Simulation summary

r²SCAN run on 4H-silicon carbide, boron incorporated on the silicon sublattice neighboring vanadium incorporated on the silicon sublattice finished: acceptor ionization energy (0/-1) = 1.45 eV, transition level ε(-1/-2) measured from the VBM = 2.25 eV
HSE run on rhombohedral ordered Ga0.5Al0.5Sb (space group #160), vanadium incorporated on the gallium sublattice finished: acceptor ionization energy (0/-1) = 0.73 eV, transition level ε(0/-1) measured down from the CBM = 0.32 eV
DD-RSH-CAM run on triclinic O8 P2 Sr1 Zr1 (space group #2), interstitial hydrogen (H_i) finished: transition level ε(+1/-1) measured from the VBM = 5.96 eV, transition level ε(+1/-1) measured down from the CBM = 2.46 eV
r2SCAN+rVV10 with HSE06 band edges run on monoclinic O8 Pb2 Ti3 (space group #12), interstitial hydrogen (H_i) finished: transition level ε(+1/-1) measured from the VBM = 2.33 eV, transition level ε(+1/-1) measured down from the CBM = 0.49 eV
r2SCAN with HSE06 band edges run on monoclinic Al2 Cu3 Ga1 Se6 (space group #5), interstitial hydrogen (H_i) finished: transition level ε(+1/-1) measured from the VBM = 0.99 eV, transition level ε(+1/-1) measured down from the CBM = 0.93 eV
PBE0 run on MgO (space group Fm-3m), B on Mg's site next to Li on Mg's site finished: transition level ε(+1/0) measured from the VBM = 0.63 eV, acceptor ionization energy (0/-1) = 6.75 eV
DD-RSH-CAM run on tetragonal Al3 Cu1 P2 Se2 (space group #115), selenium-on-phosphorus antisite defect (SeP) (remark: further charges may be stable) finished: transition level ε(+1/-1) measured from the VBM = 2.31 eV, transition level ε(+1/-1) measured down from the CBM = 0.09 eV
r2SCAN+rVV10 with HSE06 band edges run on monoclinic bismuth disulfide (BiS2) (space group #12), chlorine incorporated on the sulfur sublattice (ClS), crystallographic site 4i, (x, y, z) = (0.16, 0, 0.84) finished: transition level ε(+1/-1) measured from the VBM = 1.26 eV, transition level ε(+1/-1) measured down from the CBM = 0.43 eV
DD-RSH-CAM run on tetragonal As4 Si1 Sn1 Zn2 (space group #82), antimony incorporated on the tin sublattice (SbSn) finished: transition level ε(+1/0) measured from the VBM = 1.27 eV, donor ionization energy (+1/0) = 0.22 eV
DD-RSH-CAM run on orthorhombic As3 Ga5 Se3 (space group #25), arsenic vacancy (VAs) (remark: further charges may be stable) finished: transition level ε(-2/-3) measured from the VBM = 1.68 eV, transition level ε(-2/-3) measured down from the CBM = 0.01 eV
HSE run on tetragonal rubidium niobate (RbNbO3) (space group #99), niobium vacancy (VNb) finished: transition level ε(+1/0) measured from the VBM = 0.26 eV, donor ionization energy (+1/0) = 2.81 eV, acceptor ionization energy (0/-1) = 1.22 eV, transition level ε(0/-1) measured down from the CBM = 1.84 eV, transition level ε(-1/-2) measured from the VBM = 1.39 eV, transition level ε(-1/-2) measured down from the CBM = 1.67 eV
r2SCAN with HSE06 band edges run on SrMgGe (space group Pnma), Mg vacancy finished: acceptor ionization energy (0/-1) = 0.01 eV, transition level ε(0/-1) measured down from the CBM = 0.38 eV, transition level ε(-1/-2) measured from the VBM = 0.03 eV, transition level ε(-1/-2) measured down from the CBM = 0.36 eV